DFT results

[AM05] Mg5Ta3N8 (R-3m), neutral Mg vacancy (site 2 of 3), 32-atom cell: density of states N(E) averaged over approximately E_F ± 0.4 eV = 0.007 states/eV per atom
[r2SCAN+SOC] Tl2Cu2ZrS4 (C2/m, monoclinic) (remark: doubtful: it includes the strain energy of another functional's geometry): ΔE_f = -0.9 eV atom⁻¹